Computed values

orthorhombic Mo4Fe3 [Cmmm], neutral Mo vacancy (15-fold site), simulation box of 42 atoms by PBEsol+DMFT -> long-time d-shell moment in the paramagnet (maximum over sites) 0.747 Bohr magnetons, highest instantaneous on-site magnetic moment of the d electrons 1.957 Bohr magnetons
alpha-UO3(10-10) surface [P-3m1], slab thickness = 19.5 Å by PBEsol -> specific surface energy 0.7 J/m2